Simulation summary

Within r²SCAN, SrPd3In3 in P63/m is found to have an occupation n_4d per Pd atom of 9.5, an occupied Pd 4d band center relative to the Fermi level of -3.07 eV, an occupation n_5s per In atom of 1.3, an occupied In 5s band center relative to the Fermi level of -5.61 eV, an occupation n_5p per In atom of 2.0 and an occupied In 5p band center relative to the Fermi level of -2.79 eV.

Within r²SCAN, AuRhSe<sub>4</sub> in #10 is found to have an occupation n_5d per Au atom of 9.3, an occupied Au 5d band center relative to the Fermi level of -5.00 eV, an occupation n_4d per Rh atom of 8.0, an occupied Rh 4d band center relative to the Fermi level of -3.04 eV, an occupation n_4p per Se atom of 4.3 and an occupied Se 4p band center relative to the Fermi level of -3.74 eV.

Within r2SCAN+rVV10, Ba<sub>3</sub>Zn<sub>2</sub>Bi<sub>4</sub> in #12 is found to have an occupation n_5p per Ba atom of 6.0, an occupied Ba 5p band center relative to the Fermi level of -14.12 eV, an occupation n_3d per Zn atom of 10, an occupied Zn 3d band center relative to the Fermi level of -7.52 eV, an occupation n_6s per Bi atom of 1.9 and an occupied Bi 6s band center relative to the Fermi level of -10.81 eV.

Ba2CuZnFe2F14 in C2/c was studied in r2SCAN+U, where its occupation n_3d per Fe atom equals 5.5, its occupied Fe 3d band center relative to the valence band maximum equals -5.54 eV, its occupation n_2p per F atom equals 5.7 and its occupied F 2p band center relative to the valence band maximum equals -2.67 eV.

Hf3Zr3AlBi2 in P-62m was studied in r²SCAN, where its occupation n_6s per Bi atom equals 1.6, its occupied Bi 6s band center relative to the Fermi level equals -11.89 eV, its occupation n_6p per Bi atom equals 3.7 and its occupied Bi 6p band center relative to the Fermi level equals -3.58 eV.

Within r²SCAN, YbY<sub>2</sub>S<sub>4</sub> in #122 is found to have an occupation n_5d per Yb atom of 1.7, an occupation n_4f per Yb atom of 13.8, an occupied Yb 4f band center relative to the valence band maximum of -0.09 eV, an occupation n_4d per Y atom of 1.8, an occupation n_3p per S atom of 4.7 and an occupied S 3p band center relative to the valence band maximum of -4.32 eV.

U3Ni4Si4 in Immm was studied in r²SCAN, where its occupation n_6d per U atom equals 2.9, its occupied U 6d band center relative to the Fermi level equals -2.93 eV, its occupation n_5f per U atom equals 2.8, its occupied U 5f band center relative to the Fermi level equals -0.70 eV, its occupation n_3d per Ni atom equals 8.8 and its occupied Ni 3d band center relative to the Fermi level equals -2.40 eV.

Ba<sub>8</sub>Sb in #139 was studied in r²SCAN, where its occupation n_5p per Ba atom equals 6.0, its occupied Ba 5p band center relative to the Fermi level equals -14.75 eV, its occupation n_5s per Sb atom equals 1.9, its occupied Sb 5s band center relative to the Fermi level equals -8.88 eV, its occupation n_5p per Sb atom equals 4.9 and its occupied Sb 5p band center relative to the Fermi level equals -2.13 eV.